Computed values

Compound; Symmetry; Method; Surface energy [J/m2]
La4Te2I3(0001) surface; P-3m1; r2SCAN+rVV10; 0.1